Calculated properties

1. (100) GaPd$_{2}$Y surface (space group Pnma), film thickness 7.3 Å: r2SCAN (remark: doubtful) density of states N(E) averaged over approximately E$_{F}$ ± 0.2 eV 0.599 states/eV per atom
2. (100) ordered In$_{0.8}$Ga$_{0.2}$P surface (space group I$\bar{4}$), film thickness 13.7 Å: PBEsol theoretical minimum vertical band gap 0.915 eV [observed: bulk In0.8Ga0.2P (alloy, F-43m): band gap 1.54 eV (single crystal, 300 K, direct, absorption)]
3. Cu$_{4}$Pd$_{8}$La (space group C2/m), substitutional Cd impurity at the Pd site (CdPd) (12-fold site), 1/16 substitution: optPBE-vdW density of states N(E) averaged over approximately E$_{F}$ ± 0.4 eV 0.505 states/eV per atom
4. InAl3P4 (space group Pm), neutral In-on-P antisite (site 1 of 4), 32-atom cell: HSE06 theoretical ε(lowest unoccupied) − ε(highest occupied) 0.597 eV, total magnetic moment per cell 2 Bohr magnetons, maximum local spin moment 0.355 Bohr magnetons
5. Al$_{5}$In$_{2}$As$_{5}$Sb$_{2}$ (space group Cm), substitutional Pb impurity at the In site (PbIn) (site 2 of 2), 1/6 substitution: rev-vdW-DF2 (remark: doubtful) total magnetic moment per cell 0.052 Bohr magnetons, maximum local spin moment 0.006 Bohr magnetons
6. Al$_{5}$Co$_{2}$Rh$_{2}$Ru (space group Cm), substitutional Cd impurity at the Al site (CdAl) (next to 6 Al, 3 Co, 4 Rh and 1 Ru), 1/15 substitution: PBEsol (remark: doubtful: it relaxed to a cell whose proportions differ from the given one's by over 8%) energy of substitution 2.5 eV
7. (010) ordered CaS$_{0.8}$Se$_{0.2}$ surface (space group C2/m), film thickness 6.0 Å: r2SCAN IP 4.2 eV
8. tristrontium silicate (space group P4/ncc), substitutional Se impurity at the O site (SeO) (5-fold site), 1/20 substitution: HSE06 theoretical widest gap in the density of states around E$_{F}$ 4.796 eV, theoretical ε(lowest unoccupied) − ε(highest occupied) 4.796 eV
9. Rb2Cu2TiTe4 (space group C222), Mn substituting for Cu (site 2 of 2), 1 in 8: HSE06 (remark: doubtful: it includes the strain energy of another functional's geometry) energy of substitution 0.0 eV
10. (110) GaCoRuGe surface (space group F$\bar{4}$3m), film thickness 4.2 Å: PBEsol density of states N(E) averaged over approximately E$_{F}$ ± 0.2 eV 1.265 states/eV per atom, spin polarization P close to the Fermi level -54.13 %, maximum local spin moment 0.831 Bohr magnetons
11. (010) Bi$_{2}$PdCs$_{2}$ surface (space group Cmcm), film thickness 7.6 Å: r2SCAN surface energy σ 0.2 J/m^2
12. Pb$_{3}$MgS$_{3}$Se (space group P1), neutral vacant Pb site (VPb) (site 2 of 3), supercell of 32 atoms: r2SCAN mean outward NN displacement Δr around the defect 0.093 angstrom, maximum host-atom displacement Δr$_{max}$ 0.159 angstrom
13. In$_{6}$N$_{2}$P$_{3}$As (space group Cm), substitutional Sb impurity at the As site (SbAs), 1/4 substitution: r2SCAN energy of substitution 0.6 eV
14. Ta3Al2C (space group P4132), Na substituting for Al, 1 in 8: HSE06 (remark: doubtful: it includes the strain energy of another functional's geometry) energy of substitution 3.5 eV
15. Nb$_{4}$Ta$_{2}$Si$_{5}$ (space group C2/c), neutral vacant Si site (VSi) (next to 5 Nb, 3 Si and 2 Ta), 44-atom simulation cell, with respect to the elemental phases: r2SCAN+SOC (remark: doubtful: it includes the strain energy of another functional's geometry) defect formation enthalpy ΔH$_{f}$ 2.3 eV
16. (11$\bar{2}$0) ordered Ga$_{0.5}$Al$_{0.5}$As surface (space group P$\bar{3}$m1), film thickness 7.5 Å: r2SCAN density of states N(E) averaged over approximately E$_{F}$ ± 0.2 eV 0.365 states/eV per atom